DFT (PBEsol) gives Mg substituting for In (site 2 of 5) in In5AlAs6 (P1) (1 in 20) (remark: doubtful) a substitution energy E_sub of 0.01 eV.

r2SCAN meta-GGA gives substitutional B on the N site in C1 Hf3 N2 (P-3m1, no. 164) (on 1 of 8 sublattice sites) (remark: doubtful) a substitution energy E_sub of 2.33 eV.

vdW-DF-C09 gives substitutional C on the N site (next to 3 Al and 1 In) in Al1 In1 N2 (P3m1, no. 156) (on 1 of 18 sublattice sites) (remark: doubtful: it includes the strain energy of another functional's geometry) a substitution energy E_sub of 4.36 eV.

rSCAN gives substitutional Ca on the Ba site in As2 Ba1 Cu1 Ru1 (I-4m2, no. 119) (on 1 of 5 sublattice sites) (remark: doubtful: it includes the strain energy of another functional's geometry) a substitution energy E_sub of 0.76 eV.

DFT-LDA predicts that substitutional Al on the Si site (next to 1 Ge and 3 Si) in Ge1 Si3 (P2/m, no. 10) (on 1 of 24 sublattice sites) has a substitution energy E_sub of 0.76 eV.

PET-OMat-S (machine-learned potential) predicts that substitutional Pd on the Au site (site 3 of 3) in Au3 Cu4 In1 Sn4 (P4mm, no. 99) (on 1 of 6 sublattice sites) has a substitution energy E_sub of -0.25 eV.

SevenNet-0 (machine-learned potential) predicts that substitutional O on the N site (site 2 of 3) in N5 Sc4 Y1 (R-3m, no. 166) (on 1 of 15 sublattice sites) has a substitution energy E_sub of -3.14 eV.

DFT-LDA predicts that substitutional Mn on the Ti site in C3 Hf2 Ti1 (P-3m1, no. 164) (on 1 of 4 sublattice sites) (remark: doubtful: it includes the strain energy of another functional's geometry) has a substitution energy E_sub of 3.12 eV.

r2SCAN meta-GGA gives substitutional Al on the Si site (site 3 of 3) in Ge7 Si5 Sn2 (Cm, no. 8) (on 1 of 10 sublattice sites) (remark: doubtful) a substitution energy E_sub of 0.08 eV.

r2SCAN meta-GGA predicts that substitutional Cl on the Se site (site 5 of 5) in Cd4 Hg2 S1 Se5 (P3m1, no. 156) (on 1 of 15 sublattice sites) has a substitution energy E_sub of -0.07 eV.

r²SCAN+SOC predicts that substitutional I on the S site (next to 1 Nb, 1 Ta and 1 W) in a sheet of Nb1 S8 Ta1 W2 (on 1 of 24 sublattice sites) (remark: doubtful: it includes the strain energy of another functional's geometry) has a substitution energy E_sub of 0.70 eV.

DFT (PBE) predicts that substitutional Zn on the Al site in Al1 Cu1 N4 Si2 (I-4, no. 82) (on 1 of 4 sublattice sites) has a substitution energy E_sub of 2.97 eV.

PBE+D3(BJ) predicts that Sb substituting for Se in MoReS3Se (P3m1) (under -3% of biaxial strain in the (0001) plane, 1 in 4) has a substitution energy E_sub of 0.20 eV.

DFT (PBE) gives substitutional Ag on the Cu site in Cu1 O3 Os1 (R-3c, no. 167) (on 1 of 8 sublattice sites) a substitution energy E_sub of 1.06 eV.

MACE-MPA-0 (machine-learned potential) gives substitutional vanadium on the Zn site (next to 1 Se and 3 Te) in Cd1 Se1 Te1 Zn1 (P3m1, no. 156) (on 1 of 8 sublattice sites) a substitution energy E_sub of 1.49 eV.

DFT (PBE) gives substitutional Ga on the Al site (4-fold site) in θ-alumina (on 1 of 12 sublattice sites) a substitution energy E_sub of 2.92 eV.